## amorphous TiO2 with 4.1 OH per nm², reaction [C2H3O2]* + Hf(NMe2)4 → NMe2* + [C2H3O2]Hf(NMe2)3* (Hf(NMe2)4 = tetrakis(dimethylamido)hafnium) at a full inhibitor layer of acetic acid (bound by AcOH + OH* → C2H3O2* + H2O; 4.1 per nm²), 1.46 nm² cell
r2SCAN+rVV10 results
remark: an unconfirmed saddle; one patch of a glass that a learned potential made
net Bader charge of the reacting Ti atom at the TS: 2.30 e
net Bader charge of the reacting O atom at the TS: -1.30 e
net Bader charge of the reacting Hf atom at the TS: 2.42 e
net Bader charge of the reacting N atom at the TS: -1.22 e

## clean TiN(100), reaction AlMe2(OiPr) → AlMe2* + OiPr* (AlMe2(OiPr) = isopropoxodimethylaluminium), 1.16 nm² surface unit cell
r2SCAN+rVV10 results
net Bader charge of the reacting Ti atom at the TS: 1.85 e
net Bader charge of the reacting N atom at the TS: -2.21 e
net Bader charge of the reacting Al atom at the TS: 2.30 e
net Bader charge of the reacting O atom at the TS: -1.21 e